DFT results

HSE06 with spin–orbit coupling gives hole carriers in Ba(OH)Cl (barium hydroxychloride) (Pnma) a thermopower at 900 K for a doping level of 1e+18 cm⁻³ of 816 uV/K, a thermopower at 900 K for a doping level of 1e+19 cm⁻³ of 618 uV/K, a thermopower at 900 K for a doping level of 1e+20 cm⁻³ of 420 uV/K and a thermopower at 900 K for a doping level of 1e+21 cm⁻³ of 223 uV/K.
r²SCAN predicts that Hf3ZrO8 (P1) has a heat capacity per unit mass at 300 K of 0.304 J/(g K).
r2SCAN+rVV10 gives NbO2I (Pnma) (at 300 K) a frequency at which the normalised accumulated lattice thermal conductivity reaches 50% of 62 cm⁻¹ and a frequency at which the normalised accumulated lattice thermal conductivity reaches 90% of 298 cm⁻¹.
HSE06 with spin–orbit coupling gives hole carriers in La$_{2}$SiO$_{4}$Se (Pbcm) a thermopower at 300 K for a doping level of 1e+18 cm⁻³ of 640 uV/K, a thermopower at 300 K for a doping level of 1e+19 cm⁻³ of 442 uV/K, a thermopower at 300 K for a doping level of 1e+20 cm⁻³ of 247 uV/K and a thermopower at 300 K for a doping level of 1e+21 cm⁻³ of 76 uV/K.